We ran ωB97M-V/SMD//B3LYP-D4 on the second transition state in the aqueous cleavage of the Si-C bond of Si(OH)3-CH3 (a cluster model of a low-k organosilicate) by HF (4 further explicit waters, etchant at 1 mol/L, associative path; at this point: Si-C breaks and 4 H transfers) and found that its Wiberg index of the scissile Si–C bond to the leaving group is 0.42, its IAO charge on the central Si atom is 1.88 e and its IAO charge on the leaving C is -0.89 e.

When an O atom (bonded to 1 In, 1 Ga and 2 Zn; 3.04 Å from the defect) at an O vacancy (charge 0; the missing O was bonded to 2 Ga and 1 Zn; nearest metals Ga at 1.5 Å, Ga at 1.5 Å, Zn at 2.0 Å, Ga at 2.9 Å and Zn at 3.5 Å) in amorphous In-Ga-Zn-O (In:Ga:Zn = 1:3:2) is calculated with HSE06 on r²SCAN geometries (remark: such values missed their lab check; a learned potential made the glass), the oxygen-17 quadrupolar coupling C_Q is -2.86 MHz.

When the short-circuited Pt/o-Hf0.5Zr0.5O2/Pt heterostructure (polar Pca2_1 phase, all layers (111)-oriented) (6 cation planes thick, ordered alloy, fcc Pt strained to fit the film, abrupt single-domain model, polarization counted from cubic fluorite, with 1 O removed for each outermost cation at its top interface, at the bottom electrode) is calculated with LDA on r²SCAN+rVV10 geometries (remark: the same calculation in r2SCAN+rVV10 missed its lab check; an electrode reconstructed; includes any change in the interface's bonding), the Φn(P away from electrode) − Φn(P toward electrode) is -0.17 eV.

We ran ωB97M-V//r²SCAN+rVV10 on the reaction (O)2AlMe* + H2O → (O)2Al(OH)* + CH4 (co-reactant's ligand exchange; following O-H* + AlMe3 → O-AlMe2* + CH4 and then O-H* + O-AlMe2* → (O)2AlMe* + CH4; the grafted Al is bonded to two O and one OH of the surface) on α-Al2O3(0001), hydroxylated, 15.3 bridging OH groups/nm² (1.37 nm² cell) (remark: not checked against measurements) and found that its adsorption energy before reaction, E(adsorbed) − E(separated) is -0.64 eV, its reaction energy with both reactants and products at infinite separation is -1.50 eV, its reaction energy from separated reactants to adsorbed products, before desorption is -1.70 eV and its product desorption energy is 0.19 eV.

We ran hybrid DFT (HSE06) on the F_i–Pt_Si complex in diamond cubic silicon (net spin 1 μB at charge 0 and 0 μB at charge -1, in a metastable form at charge -1) and found that its configuration-coordinate difference ΔQ between the q = 0 and q = -1 equilibrium geometries is 2.12 amu^½ Å and its ΔR_max between charge states 0 and -1 is 0.11 Å.

When a Mo_Si center in dinickel silicide (Ni2Si) (Pnma) is calculated with PBEsol on r²SCAN geometries (remark: not checked against measurements), the solution energy of Mo relative to bulk Mo and bulk Si is 2.98 eV.

We ran LAK on r²SCAN geometries on GaAlAs2 (P-4m2) with Zn on 12.5% of the Ga sites (1.4×10²¹ cm⁻³) (ordered alloy, periodic array of neutral dopants, at the undoped r2SCAN lattice, no spin-orbit coupling) (remark: the same calculation in HSE06 missed its lab check) and found that its optical effective mass along c of the undoped host in the rigid-band approximation at the same hole concentration is 0.527 mₑ and its rigid-band in-plane (⊥ c) optical effective mass of the undoped host at the same hole density is 0.525 mₑ.

We ran r²SCAN on rescaled RPBE geometries on a P_i center in nickel (Ni) (Fm-3m) (ferromagnetic, most stable site, P next to 6 Ni, P taken from P2 gas) (remark: not checked against measurements; this functional tends to overestimate metals' moments) and found that its solution energy E_sol excluding zero-point energy is 0.84 eV and its dissolution energy with RPBE zero-point correction is 0.89 eV.

When interstitial H (2.0 Å into the amorphous ZrO2 from the electrode's outer plane; nearest its centre are H at 0.0 Å, O at 1.0 Å and O at 2.0 Å) in a stack of amorphous ZrO2 between TiN(001) electrodes with 5.2 more O per nm² is calculated with PBEsol on r²SCAN geometries (remark: atoms' shifts narrowly missed their lab check; one small model of the interface), the defect-induced initial-state Zr 3d binding-energy shift for one atom 2.7 Å from the defect center (lower-valued of 2 site types at that distance) is -0.06 eV, the defect-induced Zr 3d BE shift without final-state effects (one atom 2.7 Å from the defect center, higher signed value of the 2 site types there) is 0.02 eV, the defect-induced Zr 3d BE shift in the initial-state approximation (one atom, 2.9 Å from the defect center) is 0.04 eV, the defect-induced Ti 2p BE shift in the initial-state approximation (one atom, 2.9 Å from the defect center) is 0.04 eV, the defect-induced O 1s BE shift in the initial-state approximation (one atom, 3.1 Å from the defect center) is 0.03 eV and the defect-induced Ti 2p BE shift in the initial-state approximation (one atom, 3.1 Å from the defect center) is 0.03 eV.

When a self-supporting film (orientation (11-20), thickness 3.01 nm) of osmium (Os) (P6_3/mmc) (22 atomic layers) is calculated with DFT (r2SCAN) (remark: magnetic here, unlike the bulk, perhaps spuriously; functionals differ widely on its moments), the max. site magnetic moment is 0.52 Bohr magnetons, the lowest site magnetic moment (largest moment taken as positive) is 0.00 Bohr magnetons and the summed site magnetic moments Σm_i per 44-atom cell is 2.40 Bohr magnetons.

When Hf(NMe2)4 adsorbed on bare rutile GeO2(110) (coverage 0.93 per nm², reacted: split into HfC6H18N3 (on Ge and O) and C2H6N (on Ge), 1 Hf-N bond opened) is calculated with ωB97M-V//r²SCAN+rVV10 (remark: not checked against measurements; depends on the slab's thickness; other products may be lower), the adsorption energy of the reacted state relative to the gas-phase molecule (negative if exothermic) is -5.01 eV.

When Ge–H bond oxidation in Ge(GeH3)2(OH)-H (germanium cluster model) by aqueous H2O2 (3 further explicit waters, etchant at 1 mol/L, an alternative to the lowest path found, multistep oxidation) is calculated with LC-ωPBE-D3(BJ)/SMD//B3LYP-D4 (remark: this method missed its lab check; ωB97M-V's barriers for Ge and SiGe are far above those from measured etch rates), the activation free energy at 25 °C (largest rise from the reactants or any earlier minimum) is 179.4 kJ/mol.